DFT results

LAK on r2SCAN geometries predicts that an O vacancy holding one H (charge 0; as H on metal; the missing O was bonded to 2 In and 1 Zn; nearest metals In at 1.9 Å, In at 2.2 Å, Zn at 2.4 Å, Ga at 3.4 Å and Ga at 3.6 Å) in InGaZnO4 (amorphous) (remark: not checked against measurements; a learned potential made the glass; it may ionize in a larger cell; this form is never the stable one in HSE06) has an rms width of the whole ESR spectrum from In, Ga and H hyperfine coupling of 549.9 mT, an overall ESR hyperfine broadening from In, Ga and H nuclei (standard deviation σ, single dominant nucleus excluded) of 134.2 mT and a participation ratio (PR) of the spin density as a fraction of a roughly 170-atom cell of 0.041. HSE06 on r2SCAN geometries gives an O vacancy (charge +1; the missing O was bonded to 1 In, 1 Ga and 2 Zn; nearest metals Zn at 2.2 Å, Ga at 2.3 Å, In at 2.5 Å, Zn at 2.7 Å and Zn at 2.9 Å) in amorphous multicomponent oxide with In, Ga and Zn cations in a mole ratio of 1:1:2 (remark: not checked against measurements; a learned potential made the glass; this form is never the stable one in HSE06) an rms width of the whole ESR spectrum from In, Ga and H hyperfine coupling of 67.2 mT, an overall ESR hyperfine broadening from In, Ga and H nuclei (standard deviation σ, single dominant nucleus excluded) of 7.3 mT and a participation ratio (PR) of the spin density as a fraction of a roughly 160-atom cell of 0.039. LAK on r2SCAN geometries predicts that an O vacancy (charge +1; the missing O was bonded to 3 Ga; nearest metals Ga at 1.7 Å, Ga at 1.7 Å, Ga at 2.5 Å, Ga at 3.1 Å and Ga at 3.1 Å) in Ga2O3 (amorphous) (remark: not checked against measurements; a learned potential made the glass; this form is never the stable one in HSE06) has an rms width of the whole ESR spectrum from In, Ga and H hyperfine coupling of 90.4 mT, an overall ESR hyperfine broadening from In, Ga and H nuclei (standard deviation σ, single dominant nucleus excluded) of 32.3 mT and a participation ratio (PR) of the spin density as a fraction of a roughly 180-atom cell of 0.037. HSE06 on r2SCAN geometries predicts that an O vacancy (charge +1; the missing O was bonded to 2 In and 2 Zn; nearest metals In at 1.8 Å, Zn at 1.8 Å, Zn at 2.4 Å, In at 2.4 Å and Zn at 3.7 Å) in amorphous multicomponent oxide with In, Ga and Zn cations in a mole ratio of 2:1:3 (remark: not checked against measurements; a learned potential made the glass; it may ionize in a larger cell; this form is never the stable one in HSE06) has an rms width of the whole ESR spectrum from In, Ga and H hyperfine coupling of 365.0 mT, an overall ESR hyperfine broadening from In, Ga and H nuclei (standard deviation σ, single dominant nucleus excluded) of 17.8 mT and a participation ratio (PR) of the spin density as a fraction of a roughly 160-atom cell of 0.042. HSE06 on r2SCAN geometries predicts that an O vacancy (charge +1) in amorphous multicomponent oxide with In, Ga and Zn cations in a mole ratio of 1:1:4 (remark: not checked against measurements; a learned potential made the glass; such forms are almost never the stable ones; some sites may ionize in a larger cell) has an rms width of the whole ESR spectrum from In, Ga and H hyperfine splittings (mean of 21 sites) of 79.6 mT, a SD of the complete ESR hyperfine pattern from In, Ga and H (minimum of 21 sites) of 3.5 mT, a maximum standard deviation of the full EPR spectrum due to In, Ga and H hyperfine coupling among 21 sites of 461.4 mT and a 1σ variation in the total rms hyperfine broadening of the ESR spectrum by In, Ga and H nuclei over 21 sites of 106.0 mT. LAK on r2SCAN geometries gives an O vacancy holding one H (charge 0; as H on metal; the missing O was bonded to 3 Zn; nearest metals Zn at 1.6 Å, Zn at 1.7 Å, Zn at 2.8 Å, Zn at 3.1 Å and In at 3.2 Å) in a-In-Zn-O (cation ratio In:Zn = 1:2) (remark: not checked against measurements; a learned potential made the glass; this form is never the stable one in HSE06) an rms width of the whole ESR spectrum from In, Ga and H hyperfine coupling of 185.4 mT, an overall ESR hyperfine broadening from In, Ga and H nuclei (standard deviation σ, single dominant nucleus excluded) of 4.4 mT and a participation ratio (PR) of the spin density as a fraction of a roughly 160-atom cell of 0.050. r²SCAN gives an O vacancy (charge +1; the missing O was bonded to 2 Ga and 1 Zn; nearest metals Ga at 1.8 Å, Ga at 1.9 Å, Zn at 2.6 Å, Ga at 3.5 Å and Ga at 3.8 Å) in amorphous Ga-Zn oxide (Ga:Zn = 1:1) (remark: not checked against measurements; a learned potential made the glass; this form is never the stable one in HSE06) an rms width of the whole ESR spectrum from In, Ga and H hyperfine coupling of 56.8 mT, an overall ESR hyperfine broadening from In, Ga and H nuclei (standard deviation σ, single dominant nucleus excluded) of 26.6 mT and a participation ratio (PR) of the spin density as a fraction of a roughly 160-atom cell of 0.048. LAK on r2SCAN geometries gives interstitial H (charge 0; as H on metal; nearest metals Zn at 1.8 Å, In at 2.0 Å, In at 2.7 Å, Zn at 2.9 Å and Zn at 3.6 Å) in amorphous multicomponent oxide with In, Ga and Zn cations in a mole ratio of 5:1:3 (remark: not checked against measurements; a learned potential made the glass; the structure isn't a minimum in HSE06; this form is never the stable one in HSE06) an rms width of the whole ESR spectrum from In, Ga and H hyperfine coupling of 16.1 mT, an overall ESR hyperfine broadening from In, Ga and H nuclei (standard deviation σ, single dominant nucleus excluded) of 10.0 mT and a participation ratio (PR) of the spin density as a fraction of a roughly 170-atom cell of 0.048.